When rutile TiO2 ((111) film strained 50% of the way to the lattice of RhO2, space group Imma, the ideal rutile cell's axes a ≤ b) is calculated with PBEsol (remark: the same calculation in r2SCAN+rVV10 missed its lab check; r2SCAN+rVV10 missed a lab check of how strain shifts anatase's soft mode; undoped rutile TiO2 comes out much too soft), the frequency of the a-polarised soft phonon is 86 cm⁻¹, the wavenumber of the soft transverse optical phonon polarised along b is 86 cm⁻¹, the soft phonon frequency for polarization along c is 64 cm⁻¹, the soft-mode dielectric strength normalised to the sum over all polar phonons (E ∥ a) is 0.27, the fractional soft-mode contribution to ε_ion along b is 0.27 and the fraction of the c-axis ionic permittivity due to the soft mode is 0.60.

When a (100) superlattice of rutile TiO2 and SiO2 (2 and 1 cation planes in turn, stress-free, space group Pnnm, the ideal rutile cell's axes) is calculated with LDA (remark: the same calculation in r2SCAN+rVV10 missed its lab check; undoped rutile TiO2 comes out much too soft), the frequency of the a-polarised soft phonon is 166 cm⁻¹, the wavenumber of the soft transverse optical phonon polarised along b is 211 cm⁻¹, the soft phonon frequency for polarization along c is 164 cm⁻¹, the soft-mode dielectric strength normalised to the sum over all polar phonons (E ∥ a) is 0.15, the fractional soft-mode contribution to ε_ion along b is 0.16 and the fraction of the c-axis ionic permittivity due to the soft mode is 0.73.

When TiO2:Zr (rutile, 1 Zr_Ti in 8 f.u.) ((110) film clamped to the lattice of RuO2, space group P1, the ideal rutile cell's axes a ≤ b) is calculated with PBEsol (remark: the same calculation in r2SCAN+rVV10 missed its lab check; functionals give different space groups; for one orientation of the dopants; the cell is polar, so this may be a frozen ferroelectric's response; r2SCAN+rVV10 missed a lab check of how strain shifts anatase's soft mode; undoped rutile TiO2 comes out much too soft), the frequency of the a-polarised soft phonon is 79 cm⁻¹, the wavenumber of the soft transverse optical phonon polarised along b is 25 cm⁻¹, the soft phonon frequency for polarization along c is 25 cm⁻¹, the soft-mode dielectric strength normalised to the sum over all polar phonons (E ∥ a) is 0.12, the fractional soft-mode contribution to ε_ion along b is 0.46 and the fraction of the c-axis ionic permittivity due to the soft mode is 0.54.

We ran PBEsol on (In + Cl)-doped rutile TiO2 (8-f.u. cell, 1 Ti replaced with In, 1 O replaced with Cl) (lowest arrangement found, stress-free, space group Cm, the ideal rutile cell's axes a ≤ b) (remark: the same calculation in r2SCAN+rVV10 missed its lab check; the cell is polar, so this may be a frozen ferroelectric's response; undoped rutile TiO2 comes out much too soft) and found that its frequency of the a-polarised soft phonon is 49 cm⁻¹, its wavenumber of the soft transverse optical phonon polarised along b is 49 cm⁻¹, its soft phonon frequency for polarization along c is 222 cm⁻¹, its soft-mode dielectric strength normalised to the sum over all polar phonons (E ∥ a) is 0.36, its fractional soft-mode contribution to ε_ion along b is 0.29 and its fraction of the c-axis ionic permittivity due to the soft mode is 0.14.

When anatase TiO2 co-doped with 2 Al on Ti and 2 F on O sites per 8 formula units (lowest arrangement found, stress-free, space group P2221, the ideal anatase cell's axes a ≤ b) is calculated with LDA (remark: the same calculation in r2SCAN+rVV10 missed its lab check), the frequency of the a-polarised soft phonon is 239 cm⁻¹, the wavenumber of the soft transverse optical phonon polarised along b is 239 cm⁻¹, the soft phonon frequency for polarization along c is 301 cm⁻¹, the soft-mode dielectric strength normalised to the sum over all polar phonons (E ∥ a) is 0.13, the fractional soft-mode contribution to ε_ion along b is 0.13 and the fraction of the c-axis ionic permittivity due to the soft mode is 0.22.

We ran PBEsol on TiO2:Nd (rutile, 2 Nd_Ti + 1 V_O in 12 f.u.) (lowest arrangement found, stress-free, space group P1, the ideal rutile cell's axes a ≤ b) (remark: the same calculation in r2SCAN+rVV10 missed its lab check; the rutile cell is partly reconstructed; the rutile cell can't hold a distortion that may lower it; the cell is polar, so this may be a frozen ferroelectric's response; undoped rutile TiO2 comes out much too soft) and found that its frequency of the a-polarised soft phonon is 179 cm⁻¹, its wavenumber of the soft transverse optical phonon polarised along b is 134 cm⁻¹, its soft phonon frequency for polarization along c is 46 cm⁻¹, its soft-mode dielectric strength normalised to the sum over all polar phonons (E ∥ a) is 0.22, its fractional soft-mode contribution to ε_ion along b is 0.13 and its fraction of the c-axis ionic permittivity due to the soft mode is 0.11.

We ran r2SCAN+rVV10 on a perovskite (SrTiO3)_4 cell with 2 H inserted interstitially and 1 of the Sr sites left empty (lowest arrangement found, stress-free, space group Cm, pseudocubic axes a ≤ b ≤ c) (remark: this method missed its lab check; the cell is polar, so this may be a frozen ferroelectric's response; omits the quantum motion that keeps real SrTiO3 non-polar) and found that its frequency of the a-polarised soft phonon is 98 cm⁻¹, its wavenumber of the soft transverse optical phonon polarised along b is 119 cm⁻¹, its soft phonon frequency for polarization along c is 77 cm⁻¹, its soft-mode dielectric strength normalised to the sum over all polar phonons (E ∥ a) is 0.19, its fractional soft-mode contribution to ε_ion along b is 0.15 and its fraction of the c-axis ionic permittivity due to the soft mode is 0.12.

We ran LDA on Ruddlesden-Popper Sr2HfO4 (stress-free, space group P42/ncm, the ideal Ruddlesden-Popper cell's axes a ≤ b) (remark: the same calculation in r2SCAN+rVV10 missed its lab check) and found that its frequency of the a-polarised soft phonon is 167 cm⁻¹, its wavenumber of the soft transverse optical phonon polarised along b is 167 cm⁻¹, its soft phonon frequency for polarization along c is 163 cm⁻¹, its soft-mode dielectric strength normalised to the sum over all polar phonons (E ∥ a) is 0.15, its fractional soft-mode contribution to ε_ion along b is 0.15 and its fraction of the c-axis ionic permittivity due to the soft mode is 0.21.

When perovskite-type BaTiO3 ((001) film clamped to the lattice of SrRuO3, space group P4mm, pseudocubic axes a ≤ b) is calculated with LDA (remark: the same calculation in r2SCAN+rVV10 missed its lab check; the cell is polar, so this may be a frozen ferroelectric's response; r2SCAN+rVV10 missed a lab check of how strain shifts anatase's soft mode), the frequency of the a-polarised soft phonon is 158 cm⁻¹, the wavenumber of the soft transverse optical phonon polarised along b is 158 cm⁻¹, the soft phonon frequency for polarization along c is 177 cm⁻¹, the soft-mode dielectric strength normalised to the sum over all polar phonons (E ∥ a) is 0.97, the fractional soft-mode contribution to ε_ion along b is 0.97 and the fraction of the c-axis ionic permittivity due to the soft mode is 0.36.

We ran r2SCAN+rVV10 on TiO2:Al (rutile, 2 Al_Ti + 1 V_O in 16 f.u.) (lowest arrangement found, (101) film at -1% biaxial strain, space group P1, the ideal rutile cell's axes) (remark: this method missed its lab check; the rutile cell can't hold a distortion that may lower it; for one orientation of the dopants; the cell is polar, so this may be a frozen ferroelectric's response; r2SCAN+rVV10 missed a lab check of how strain shifts anatase's soft mode; undoped rutile TiO2 comes out much too soft) and found that its frequency of the a-polarised soft phonon is 91 cm⁻¹, its wavenumber of the soft transverse optical phonon polarised along b is 91 cm⁻¹, its soft phonon frequency for polarization along c is 56 cm⁻¹, its soft-mode dielectric strength normalised to the sum over all polar phonons (E ∥ a) is 0.27, its fractional soft-mode contribution to ε_ion along b is 0.26 and its fraction of the c-axis ionic permittivity due to the soft mode is 0.62.

We ran LDA on MgO in the rock-salt structure with Be occupying 1 of the 16 Mg sites in the cell ((111) film at 0% biaxial strain, space group R3m, pseudocubic axes a ≤ b ≤ c) (remark: the same calculation in r2SCAN+rVV10 missed its lab check; r2SCAN+rVV10 missed a lab check of how strain shifts anatase's soft mode) and found that its frequency of the a-polarised soft phonon is 392 cm⁻¹, its wavenumber of the soft transverse optical phonon polarised along b is 392 cm⁻¹, its soft phonon frequency for polarization along c is 392 cm⁻¹, its soft-mode dielectric strength normalised to the sum over all polar phonons (E ∥ a) is 0.13, its fractional soft-mode contribution to ε_ion along b is 0.12 and its fraction of the c-axis ionic permittivity due to the soft mode is 0.13.

We ran LDA on TiO2:Bi (rutile, 2 Bi_Ti + 1 V_O in 16 f.u.) (lowest arrangement found, stress-free, space group Cm, the ideal rutile cell's axes a ≤ b) (remark: the same calculation in r2SCAN+rVV10 missed its lab check; the rutile cell can't hold a distortion that may lower it; the cell is polar, so this may be a frozen ferroelectric's response; undoped rutile TiO2 comes out much too soft) and found that its frequency of the a-polarised soft phonon is 50 cm⁻¹, its wavenumber of the soft transverse optical phonon polarised along b is 50 cm⁻¹, its soft phonon frequency for polarization along c is 50 cm⁻¹, its soft-mode dielectric strength normalised to the sum over all polar phonons (E ∥ a) is 0.18, its fractional soft-mode contribution to ε_ion along b is 0.18 and its fraction of the c-axis ionic permittivity due to the soft mode is 0.41.

When a superlattice of alternating (001) layers of anatase TiO2 and GeO2 (3 and 1 cation planes in turn, stress-free, space group P-4m2, the ideal anatase cell's axes a ≤ b) is calculated with PBEsol (remark: the same calculation in r2SCAN+rVV10 missed its lab check), the frequency of the a-polarised soft phonon is 260 cm⁻¹, the wavenumber of the soft transverse optical phonon polarised along b is 260 cm⁻¹, the soft phonon frequency for polarization along c is 380 cm⁻¹, the soft-mode dielectric strength normalised to the sum over all polar phonons (E ∥ a) is 0.46, the fractional soft-mode contribution to ε_ion along b is 0.46 and the fraction of the c-axis ionic permittivity due to the soft mode is 0.13.

When CaTiO3 (perovskite, 8 f.u.) with Y-for-Ti substitution (×1) and interstitial H (×1) (lowest arrangement found, stress-free, space group P1, pseudocubic axes a ≤ b ≤ c) is calculated with LDA (remark: the same calculation in r2SCAN+rVV10 missed its lab check; the cell is polar, so this may be a frozen ferroelectric's response), the frequency of the a-polarised soft phonon is 49 cm⁻¹, the wavenumber of the soft transverse optical phonon polarised along b is 49 cm⁻¹, the soft phonon frequency for polarization along c is 227 cm⁻¹, the soft-mode dielectric strength normalised to the sum over all polar phonons (E ∥ a) is 0.36, the fractional soft-mode contribution to ε_ion along b is 0.60 and the fraction of the c-axis ionic permittivity due to the soft mode is 0.14.

When perovskite NdScO3 (stress-free, space group Pnma, pseudocubic axes a ≤ b ≤ c) is calculated with r2SCAN+rVV10 (remark: this method missed its lab check), the frequency of the a-polarised soft phonon is 153 cm⁻¹, the wavenumber of the soft transverse optical phonon polarised along b is 172 cm⁻¹, the soft phonon frequency for polarization along c is 172 cm⁻¹, the soft-mode dielectric strength normalised to the sum over all polar phonons (E ∥ a) is 0.53, the fractional soft-mode contribution to ε_ion along b is 0.28 and the fraction of the c-axis ionic permittivity due to the soft mode is 0.28.

We ran r2SCAN+rVV10 on SrTiO3 (perovskite, 4 f.u. cell, 1 Ba in place of Sr) ((001) film at 0% biaxial strain, space group Pm, pseudocubic axes a ≤ b) (remark: this method missed its lab check; for one orientation of the dopants; the cell is polar, so this may be a frozen ferroelectric's response; r2SCAN+rVV10 missed a lab check of how strain shifts anatase's soft mode; omits the quantum motion that keeps real SrTiO3 non-polar) and found that its frequency of the a-polarised soft phonon is 89 cm⁻¹, its wavenumber of the soft transverse optical phonon polarised along b is 89 cm⁻¹, its soft phonon frequency for polarization along c is 89 cm⁻¹, its soft-mode dielectric strength normalised to the sum over all polar phonons (E ∥ a) is 0.13, its fractional soft-mode contribution to ε_ion along b is 0.13 and its fraction of the c-axis ionic permittivity due to the soft mode is 0.77.